DFT results

Formula, Symmetry, System, Method, Result
GeSn₅N₈, "R3̄m, rhombohedral", -, PBEsol, theoretical bandgap energy 0.30 eV
LaAg₃, "R3̄m, rhombohedral", at a pressure of 12 GPa, PBEsol, theoretical bandgap energy 0.00 eV
FeNbS₂Se₂, "P6̄m2, hexagonal", -, LDA, N(E) within ~0.2 eV of E_F 0.744 states/eV per atom; spin polarisation in the vicinity of the Fermi level -13.77 %; largest on-site spin moment 1.554 Bohr magnetons
H₂MnO₂, -, "2D slab, isotropic in-plane strain of -1%", r2SCAN, EA 1.24 eV
Sn₂GeSi₇, "R3m, rhombohedral", (0001) plane strained biaxially by -3%, GFN1-xTB (tight binding), strain energy E_s 15.68 meV atom⁻¹; mean biaxial stress (tension positive) -3.558 GPa
SnSiO₄, "Pmn2₁, orthorhombic", (001) plane strained biaxially by +1.2%, rigid-ion Morse (force field), strain energy E_s 3.548 meV atom⁻¹; mean biaxial stress (tension positive) 4.605 GPa
KOs2S6, Fd-3m, -, r2SCAN+rVV10, N(E) within ~0.4 eV of E_F 0.805 states/eV per atom
TiNbO₄, "I4̄m2, tetragonal", -, PBEsol, net magnetic moment μ 0.11 μB per atom